* amorphous In-Ga-Zn-O (In:Ga:Zn = 2:3:1), O atom (bonded to 1 In and 2 Ga; 3.72 Å from the defect) at interstitial H (charge +1; as a hydroxyl; nearest metals Ga at 2.4 Å, Ga at 2.5 Å, Ga at 3.2 Å, Ga at 3.2 Å and In at 3.5 Å): LAK on r2SCAN geometries (remark: such values missed their lab check; a learned potential made the glass; includes a lasting rearrangement of the glass) ¹⁷O QCC (C_Q) 5.66 MHz
* amorphous Ga-Zn-O with Ga:Zn = 5:1, O atom (bonded to 3 Ga; to 2 Ga and 1 Zn without the defect; 2.29 Å from the defect) at an O vacancy holding two H (charge +2; as one H on metal and a hydroxyl; the missing O was bonded to 3 Ga; nearest metals Ga at 1.9 Å, Ga at 2.0 Å, Ga at 2.1 Å, Zn at 3.0 Å and Ga at 3.1 Å): HSE06 on r2SCAN geometries (remark: such values missed their lab check; a learned potential made the glass) ¹⁷O QCC (C_Q) 7.41 MHz
* amorphous In-Zn-O with In:Zn = 1:2, O atom (bonded to 2 In and 2 Zn; 2.78 Å from the defect) at interstitial H (charge +1; as a hydroxyl; nearest metals Zn at 2.5 Å, In at 2.6 Å, Zn at 2.6 Å, Zn at 2.6 Å and In at 3.0 Å): r2SCAN (remark: such values missed their lab check; a learned potential made the glass; includes a lasting rearrangement of the glass) ¹⁷O QCC (C_Q) -2.38 MHz, quadrupole asymmetry parameter η 0.71
* amorphous Ga-Zn-O with Ga:Zn = 2:1, O atom (bonded to 2 Ga and 1 Zn; 2.61 Å from the defect) at an O vacancy holding two H (charge +2; as one H on metal and a hydroxyl; the missing O was bonded to 2 Ga and 2 Zn; nearest metals Ga at 1.7 Å, Ga at 2.3 Å, Zn at 2.4 Å, Zn at 2.5 Å and Ga at 3.5 Å): LAK on r2SCAN geometries (remark: such values missed their lab check; a learned potential made the glass) ¹⁷O QCC (C_Q) 5.57 MHz
* amorphous In-Ga-O with In:Ga = 1:5, O atom (neighbours Ga at 1.83 Å (which has 4 O), Ga at 1.89 Å (4 O), In at 2.18 Å (4 O); 3.29 Å from the defect) at interstitial H (charge -1; as H on metal; nearest metals In at 1.8 Å, Ga at 2.5 Å, Ga at 2.7 Å, Ga at 2.9 Å and Ga at 3.0 Å): HSE06 on r2SCAN geometries (remark: such values missed their lab check; a learned potential made the glass; usually not the lowest form at this charge) ¹⁷O QCC (C_Q) 4.96 MHz, quadrupole asymmetry parameter η 0.77
* amorphous In-Ga-Zn-O (In:Ga:Zn = 1:4:1), O atom (bonded to 3 Ga; to 3 Ga and 1 Zn without the defect; 2.86 Å from the defect) at interstitial H (charge -1; as a hydroxyl; nearest metals Ga at 2.4 Å, Zn at 2.5 Å, Ga at 2.8 Å, In at 2.8 Å and Zn at 3.0 Å): r2SCAN (remark: such values missed their lab check; a learned potential made the glass; metals trap two of the electrons, and in HSE06 such forms are almost never as stable as charge +1) ¹⁷O QCC (C_Q) 5.27 MHz, quadrupole asymmetry parameter η 0.26
* amorphous In-Ga-O with In:Ga = 2:1, O atom (bonded to 4 In; 3.89 Å from the defect) at interstitial H (charge +1; as a hydroxyl; nearest metals In at 2.6 Å, In at 2.6 Å, In at 2.8 Å, Ga at 2.8 Å and Ga at 3.0 Å): r2SCAN (remark: such values missed their lab check; a learned potential made the glass) ¹⁷O QCC (C_Q) 2.05 MHz, quadrupole asymmetry parameter η 0.83
* amorphous In-Ga-Zn-O (In:Ga:Zn = 3:2:1), O atom (bonded to 2 In, 1 Ga and 1 Zn at 1.90 to 2.27 Å), sample 3, generated by quenching, no defect introduced: LAK on r2SCAN geometries (remark: such values missed their lab check; a learned potential made the glass; the sign means little, as η is near 1) ¹⁷O QCC (C_Q) 3.44 MHz